HSE predicts that AgScSe₂ in P2₁2₁2₁ has a theoretical E_g of 1.60 eV.

optB86b-vdW gives Nb₂Te in P4/nmm a theoretical E_g of 0.00 eV.